According to r²SCAN+rVV10, Hg2UCl5 (space group I4/mmm) has a U local moment of 1.57 μB.
According to r²SCAN+U, Ba2CuZnCr2F14 (space group C2/c) has a Cu local moment of -0.80 μB and a Cr local moment of 2.39 μB.
According to r²SCAN+U+rVV10, TlBaCrCl6 (space group P-31c) has a Cr local moment of 2.75 μB.
According to r²SCAN, CrMn (space group Pm-3m) has a Cr local moment of -2.89 μB and a Mn local moment of 3.72 μB.
According to r²SCAN, Ta2FeCo3 (space group R-3m) has a Ta local moment of 0.17 μB, a Fe local moment of 2.59 μB and a Co local moment of 1.58 μB.
At the r²SCAN+U level, Sr2FeSnO6 (space group Fm-3m) shows a Fe local moment of 3.57 μB.
At the r²SCAN level, Eu(SO4)Cl (space group P2_1/c) shows a Eu local moment of 6.06 μB and a Cl local moment of -0.15 μB.
At the r²SCAN+U+rVV10 level, Rb2CuCl4 (space group Cmce) shows a Cu local moment of 0.59 μB.
According to r²SCAN+U+rVV10, Rb2NiCl5 (space group I4mm) has a Ni local moment of 1.13 μB.
At the r²SCAN level, Mn6Co5Rh (space group Immm) shows a Rh local moment of 0.29 μB.
According to r²SCAN+rVV10, C16H12CuN8 (space group C2/c) has a Cu local moment of 0.68 μB.
At the r²SCAN level, CrMn6SnN2 (space group P4/mmm) shows a Cr local moment of -2.45 μB.
At the r²SCAN+U level, Tl3WF6 (space group C2/m) shows a W local moment of 1.50 μB.
At the r²SCAN level, YMgNi17 (space group R3m) shows an Y local moment of -0.10 μB.
At the r²SCAN level, HfNi11P (space group C2/m) shows a Hf local moment of -0.08 μB.
At the r²SCAN level, Ba2CuN2 (space group I4/mmm) shows a Cu local moment of 0.24 μB and a N local moment of 0.29 μB.